First-principles data

Crystal  Symmetry  System  Theory  d_min(Pb–Te), q = +2 [Å]  Pb off-site displacement, q = +2 [Å]  d_min(Pb–Te), q = +1 [Å]  Pb off-site displacement, q = +1 [Å]  d_min(Pb–Te), q = 0 [Å]  Pb off-site displacement, q = 0 [Å]
Mg3CdTe4  P-43m  Pb on Cd's site, an ordered alloy  HSE06  2.88  0.00  2.97  0.00  3.07  0.01